K2Ni2Si2O7 (P-31m)
functional: r2SCAN+U
G-modulus: 78 GPa
Young's modulus E: 197 GPa

CsRb2CaH5 (Immm)
functional: an estimate of Ce³⁺'s light (r2SCAN+U ΔSCF and a learned potential's force constants, scaled to measurement)
estimated E_em (Ce³⁺, 5d→4f): 1.86 eV